Computed values

Cd6HgTe7 [R3m], neutral Cd-on-Te antisite (site 2 of 7), 42-atom cell, from the pure elements by HSE (remark: doubtful: it includes the strain energy of another functional's geometry) -> defect formation enthalpy ΔH_f 3.68 eV
Rb2TeO2F4 [I4/m], (101) surface, 15.3 Å film by HSE -> mean nearest-neighbour distance 2.112 Å, height difference between the highest and lowest nuclei in the film 13.37 Å, shortest interatomic distance 1.797 Å